| formula | system | method | remark | Morse-estimated fundamental ν<sub>01</sub> [cm-1] |
|---|---|---|---|---|
| SiO<sub>2</sub>(101) (α-cristobalite, 4.9 single silanols/nm²) | band of the O-H stretch of hydrogen-bonded OH bonded to Si (mixed with the antisymmetric C-H stretch of CH3 bonded to N; C-H stretch of CH3 bonded to N; the lower in wavenumber of 2 such; one mode per cell) at the reacting site after the step O-H* + Mo(NMe2)4 → O-Mo(NMe2)3* + HNMe2, 1.6 nm² supercell | r2SCAN+rVV10 | such values missed their lab check in r2SCAN+rVV10; the product may have lower forms; rough for a hydrogen-bonded group | 2757 |
| β-Si3N4(0001) with 6.0 NH2 and 6.0 NH per nm² | band of the antisymmetric N-H stretch of hydrogen-bonded NH2 bonded to Si (mixed with the antisymmetric N-H stretch of weakly hydrogen-bonded NH2 bonded to Si; one mode per cell) at the reacting site after the step Ru(dmbd)(CO)3 → Ru(dmbd)(CO)2* + CO (dmbd = 2,3-dimethylbutadiene), 1.5 nm² cell | r2SCAN+rVV10 | such values missed their lab check in r2SCAN+rVV10; the product may have lower forms; rough for a hydrogen-bonded group | 3474 |